DFT results

We ran PBEsol on HSE06 geometries on C on B's site next to Mg on B's site in h-BN (space group P63/mmc) (at the measured lattice, charge -1, spin 1/2, about C1 symmetry, nucleus: B with 3 N at 1.43 to 1.44 Å, 2.47 Å from the atom with the most spin) (remark: this charge is never the stable one) and found that its isotropic ¹¹B hyperfine coupling constant is 0.70 MHz, its dipolar hyperfine coupling T of ¹¹B (A∥ = a_iso + 2T) is 1.10 MHz, its ¹¹B quadrupolar coupling constant C_Q is 3.30 MHz and its local spin population from Voronoi analysis is 0.020 electrons.